We ran optB88-vdW on neutral Pd_Te (site 3 of 3) in Pt3PdTe8 (#12) (36-atom host supercell, chemical potentials taken from the elemental phases) (remark: doubtful: it includes the strain energy of another functional's geometry) and found that its E_f is 0.84 eV.

When the (100) surface of Sr2ScO3F (#129) (film 10.1 angstroms in thickness) is calculated with r2SCAN, the IP is 4.12 eV.

When Au substituting for W in WP2 (Cmc21) (1 in 12) is calculated with PBEsol, the substitution energy is 3.49 eV.

When S substituting for As in Al5P3AsSb (R3m) (1 in 4) is calculated with r2SCAN, the a-axis length is 3.990 Å, the lattice parameter c is 48.79 Å, the ⟨d⟩ from the doped site to its 4 NNs is 2.460 Å and the relative change in mean atomic volume is -0.929 %.

We ran PBEsol on neutral V_Fe (site 3 of 3) in Fe5Pt3 (#65) (32-atom cell, Pt-rich growth conditions) and found that its E_f is 1.46 eV.

When Pt_Au in L12 Au3Cu (1/24 substitution) is calculated with HSE06 (remark: doubtful: it includes the strain energy of another functional's geometry), the substitution energy is -0.32 eV.

When MgPdNiIn (#216) is calculated with MACE-MPA-0 (machine-learned potential), the heat of formation is -0.42 eV per atom.

We ran HSE06 on the (10-11) surface of Nb2Mo3 (#166) (film 11.2 angstroms in thickness) and found that its theoretical band gap Eg is 0.00 eV.

When a two-dimensional crystal of AuSb2S2 (#11) (1-layer slab) is calculated with HSE06 (remark: doubtful: the k-mesh, or the interpolation on it, may be too coarse), the average DOS within approximately ±0.2 eV of the Fermi level is 0.135 states/eV per atom.

When neutral V_Pd in Ti2Pt2Pd (#127) (30-atom host supercell, chemical potentials taken from the elemental phases) is calculated with HSE06 (remark: doubtful: it includes the strain energy of another functional's geometry), the E_f is 2.66 eV.

When the (010) surface of Ti2W (P21/m) (6.7 Å film) is calculated with N12, the average DOS within approximately ±0.2 eV of the Fermi level is 1.509 states/eV per atom.

We ran r2SCAN on neutral V_Ti (site 2 of 3) in Ti3Ir4In (#123) (calculated in a cell of 32 atoms) and found that its average outward movement of the atoms coordinating the defect site is 0.022 Å and its greatest distance moved by any host atom is 0.207 Å.

When Rb7KH2Cl2Br4 (#8) is calculated with r2SCAN, the ΔH_mix relative to K4HClBr2 (P2/m) and Rb4HClBr2 (P2/m) is 2.859 meV atom⁻¹.

We ran HSE06 on the (100) surface of Au8Ag3 (#12) (film 8.8 angstroms in thickness) and found that its average DOS within approximately ±0.2 eV of the Fermi level is 0.255 states/eV per atom.

We ran LDA on Ga_B in CuHg2BSe4 (#82) (1/5 substitution) (remark: doubtful: it includes the strain energy of another functional's geometry) and found that its substitution energy is -1.23 eV.

We ran r²SCAN+D3(BJ)-ATM on neutral S_Se (site 2 of 2) in La4IrSe2S (#10) (calculated in a cell of 32 atoms) and found that its average DOS within approximately ±0.4 eV of the Fermi level is 0.649 states/eV per atom.

When the (110) surface of CoNi2Cu2Al5 (#99) (film 6.1 angstroms in thickness) is calculated with HSE06 (remark: doubtful: it includes the strain energy of another functional's geometry), the surface energy is 1.44 J/m².

When In4Au3SnBi (P3m1) is calculated with r2SCAN, the a-axis length is 4.654 Å and the lattice parameter c is 11.93 Å.

When the (010) surface of CaLa2Ni4Ga2 (#12) (film 6.2 angstroms in thickness) is calculated with HSE06, the average DOS within approximately ±0.2 eV of the Fermi level is 0.544 states/eV per atom.

When BaCu2O2 (#141) is calculated with PBEsol+D3(BJ), the heat of formation is -1.39 eV per atom.

We ran r2SCAN on Ta_Hf (8-fold site) in Hf5CuPb3 (#193) (10% Ta-doped) and found that its a-axis length is 8.633 Å, its lattice parameter c is 5.814 Å, its ⟨d⟩ from the doped site to its 8 NNs is 2.998 Å and its relative change in mean atomic volume is -1.345 %.

We ran HSEsol on the (010) surface of LiMnF4 (#14) (film 9.3 angstroms in thickness) and found that its IP is 9.13 eV.

When CrAs2 (#34) is calculated with PBEsol, the highest spin magnetic moment among all atomic sites is 2.106 μ_B.

When a sheet of Bi2Se2Te (R3m) (1 layer) is calculated with r²SCAN+D3(BJ), the energy of cleavage is 0.33 J/m².

We ran r2SCAN on Lu_Mn (14-fold site) in Mn3N2 (#123) (1/24 substitution) and found that its average DOS within approximately ±0.4 eV of the Fermi level is 0.313 states/eV per atom, its spin polarisation of the electronic states near the Fermi level is -4.29 %, its net μ_spin per cell is 4.04 μ_B and its highest spin magnetic moment among all atomic sites is 3.570 μ_B.

We ran r2SCAN on P_O (site 2 of 3) in Ba2WO3F4 (#9) (1/12 substitution) and found that its net μ_spin per cell is 1 μ_B and its highest spin magnetic moment among all atomic sites is 0.444 μ_B.

When Hf_Nb (site 2 of 7) in Ti3Nb13 (#38) (7.69% Hf-doped) is calculated with MS0, the average DOS within approximately ±0.4 eV of the Fermi level is 1.463 states/eV per atom.

When Fe2P2O7 (#12) is calculated with PBEsol, the highest spin magnetic moment among all atomic sites is 3.482 μ_B.

When the (010) surface of Pb4SnSTe4 (#8) (film 6.9 angstroms in thickness) is calculated with HSE03, the theoretical direct gap Eg,dir is 0.524 eV.

When a two-dimensional crystal of La2SeSTe4 (#38) (1-layer slab) is calculated with HSE06+D3(BJ), the theoretical band gap Eg is 0.00 eV.

When ZrTi6Sb6 (#191) is calculated with PBEsol, the softest optical mode frequency at q = 0 (negative if unstable) is 81.37 1/cm.

We ran r2SCAN on the (001) surface of MoPt2 (#71) (film 8.3 angstroms in thickness) and found that its work function is 5.46 eV.